Simulation summary

formula & symmetry & case & theory & remark & γ_surf [J m-2] \\
\hline
CsCl-type RuSi(110) surface & - & 6.2 Å film & revPBE & doubtful: it includes the strain energy of another functional's geometry & 1.50 \\
rhombohedral MoNaO2(11-20) surface & #166 & 8.5 Å film & PBEsol & - & 1.24 \\
rhombohedral HgMgS2(11-20) surface & #160 & 8.3 Å film & revPBE & doubtful: it includes the strain energy of another functional's geometry & 0.33 \\
TaNbN2 & P-3m1 & (10-10) surface, 10.0 Å film & PBE & doubtful: it includes the strain energy of another functional's geometry & 2.10 \\
orthorhombic AsNbPTa(100) surface & #44 & 5.0 Å film & PBE & doubtful: it includes the strain energy of another functional's geometry & 2.41 \\
GaAl4P5 & R3m & (11-20) surface, 5.8 Å film & PBEsol+D3 & doubtful: it includes the strain energy of another functional's geometry & 1.23 \\
baddeleyite-type NbNO & P21/c & (001) surface, 7.6 Å film & PBE & doubtful: it includes the strain energy of another functional's geometry & 1.21 \\
monoclinic Mg3O5Zn2(100) surface & #12 & 4.3 Å film & TPSS & doubtful: it includes the strain energy of another functional's geometry & 2.68 \\
TiRh & P-6m2 & (11-20) surface, 8.6 Å film & PET-MAD-S 1.6 (machine-learned potential) & - & 2.16 \\
monoclinic PdPtTe4(001) surface & #14 & 13.3 Å film & PET-OMAD-S (machine-learned potential) & - & 0.33 \\
rhombohedral AlAs2Ga(11-20) surface & #160 & 10.0 Å film & r2SCAN & - & 0.79 \\
rhombohedral Ga4InSb5(11-20) surface & #160 & 4.5 Å film & PBEsol & doubtful: it includes the strain energy of another functional's geometry & 0.44 \\